TaNbP2 in Pmm2, (010) surface, 8.3 Å film | GGA-PBEsol | surface energy 3.10 J/m2
LiAg3Cl4 (100) in C2/m, thickness t = 12.8 Å | GGA-PBEsol (remark: doubtful: it includes the strain energy of another functional's geometry) | surface energy 0.22 J/m2
MoRu3 (0001) in P6_3/mmc, thickness t = 4.3 Å | r²SCAN (remark: doubtful: it includes the strain energy of another functional's geometry) | surface energy 2.50 J/m2
Pb4S3Se (10-10) in R-3m, thickness t = 6.2 Å | GGA-PBE | surface energy 0.37 J/m2
ZrVP (001) in Pnma, thickness t = 15.6 Å | LDA (remark: doubtful: it includes the strain energy of another functional's geometry) | surface energy 2.77 J/m2
InGaAs2 in Cm, (010) surface, 8.3 Å film | r2SCAN+D3(BJ) (remark: doubtful: it includes the strain energy of another functional's geometry) | surface energy 0.73 J/m2
MnFe2 (010) in Cmmm, thickness t = 6.0 Å | PET-OMat-S (machine-learned potential) | surface energy 2.49 J/m2
Rb4PdPtC4 (010) in C2/m, thickness t = 5.3 Å | GGA-PBEsol | surface energy 0.24 J/m2
ZrTiSi4 (010) in Amm2, thickness t = 3.6 Å | LDA (remark: doubtful: it includes the strain energy of another functional's geometry) | surface energy 2.30 J/m2
Li2PtF6 (lithium hexafluoroplatinate(IV)) in P4_2/mnm, (001) face, thickness t = 13.7 Å | LDA | surface energy 0.59 J/m2
RuNiAl2 in P4/mmm, (110) surface, 8.4 Å film | RPBE (remark: doubtful: it includes the strain energy of another functional's geometry) | surface energy 1.72 J/m2
WN (tungsten mononitride) in P6_3mc, (10-10) face, thickness t = 10.0 Å | GGA-PBE (remark: doubtful: it includes the strain energy of another functional's geometry) | surface energy 1.02 J/m2
InB2P3 (100) in Imm2, thickness t = 5.1 Å | GGA-PBEsol | surface energy 1.06 J/m2
AlCu in C2/m, (100) surface, 3.8 Å film | EAM (force field) | surface energy 1.39 J/m2
HfTi2N3 in C2/c, (010) surface, 9.2 Å film | GGA-PBE (remark: doubtful: it includes the strain energy of another functional's geometry) | surface energy 2.71 J/m2
SrCu2O3 (100) in Cmmm, thickness t = 9.8 Å | LDA (remark: doubtful: it includes the strain energy of another functional's geometry) | surface energy 1.17 J/m2
WC-type niobium nitride (11-20), thickness t = 11.7 Å | MACE-MPA-0 (machine-learned potential) | surface energy 2.40 J/m2
Ge5STe4 in Cm, (010) surface, 6.1 Å film | GGA-PBEsol | surface energy 0.44 J/m2
Cd3SeS2 (110) in Cmc2_1, thickness t = 12.6 Å | r²SCAN | surface energy 0.38 J/m2
PtSeTe (11-20) in P3m1, thickness t = 9.8 Å | optB88-vdW | surface energy 0.98 J/m2
Hf2PtCu (110) in P4/mmm, thickness t = 4.7 Å | GGA-PBE | surface energy 1.65 J/m2
wurtzite magnesium selenide (11-20) in P6_3mc, thickness t = 10.5 Å | PET-OMat-S (machine-learned potential) | surface energy 0.41 J/m2
TaNb2N3 in Amm2, (010) surface, 8.9 Å film | PET-OMat-S (machine-learned potential) | surface energy 2.69 J/m2
wurtzite CdS in P63mc, (11-20) surface, 6.2 Å film | r²SCAN | surface energy 0.45 J/m2
BeCo2Si (110) in Fm-3m, thickness t = 3.8 Å | LDA (remark: doubtful: it includes the strain energy of another functional's geometry) | surface energy 2.92 J/m2
MgZnO2 (001) in I4_1/amd, thickness t = 10.6 Å | LDA (remark: doubtful: it includes the strain energy of another functional's geometry) | surface energy 1.25 J/m2
Na2ClBr (11-20) in R-3m, thickness t = 11.9 Å | r²SCAN | surface energy 0.35 J/m2
marcasite-type copper diselenide (100), thickness t = 5.0 Å | PET-OMat-S (machine-learned potential) | surface energy 0.36 J/m2
Tl2TiF6 (11-20) in P-3m1, thickness t = 5.9 Å | GGA-PBEsol | surface energy 0.17 J/m2
GaP (gallium phosphide), (110) face, thickness t = 9.6 Å | GGA-PBEsol | surface energy 0.89 J/m2; vs experiment: surface energy = 1.5 J/m² (single crystal, (110) face, indentation bend fracture)
AgInAsI (11-20) in R3m, thickness t = 6.5 Å | LDA | surface energy 0.40 J/m2
Cd2PCl in P3m1, (11-20) surface, 6.4 Å film | GGA-PBE | surface energy 0.26 J/m2